Computed values

LDA gives Mg3LuSc2N3O3 (C2/m) a formation energy of -2.59 eV atom⁻¹.
PET-OMAD-S (machine-learned potential) gives ScGaAlP3 (C222) a formation energy of -0.57 eV atom⁻¹.